{"formula": "ferroelectric o-phase (Pca21) Hf0.5Zr0.5O2 (001) layer between two grounded Mo (110) contacts", "case": "8 cation planes thick, ordered alloy, bcc Mo strained to fit the film, abrupt single-domain model, polarization counted from cubic fluorite, polarized from bottom to top, with one O moved from the film's outermost layer into the electrode at the top interface, one per 79 Å², neutral cell, planes counted from the interface that the polarization points away from", "xc": "r2SCAN+rVV10", "remark": "not checked against measurements", "out-of-plane polar displacement of cations relative to anions in cation layer 2 [Å]": 0.27, "out-of-plane polar displacement of cations relative to anions in cation layer 3 [Å]": 0.29, "out-of-plane polar displacement of cations relative to anions in cation layer 4 [Å]": 0.29, "out-of-plane polar displacement of cations relative to anions in cation layer 5 [Å]": 0.29, "out-of-plane polar displacement of cations relative to anions in cation layer 6 [Å]": 0.30, "out-of-plane polar displacement of cations relative to anions in cation layer 7 [Å]": 0.30}